compound, system, method, remark, Sn 3d BE shift referenced to the tin-on-indium defect with charge +1 [eV], "Sn 3d BE shift due to initial-state effects, relative to the Sn-on-In defect at q = +1 [eV]", Sn 3d XPS shift due to final-state effects (referenced to tin substituting for indium in the +1 charge state) [eV]
CuAu-I ordered In₀.₅Ga₀.₅As, "Zn-Sn pair (Zn_Ga–Sn_In), In and Ga in alternate (001) planes (the real alloy is mostly random), charge 0, atom: Sn with 4 As at 2.60 to 2.63 Å, part of the defect", r2SCAN ΔSCF, "such values missed their lab check, which had only other elements; one k-point can split like atoms by about 0.3 eV", -0.25, -0.25, 0.00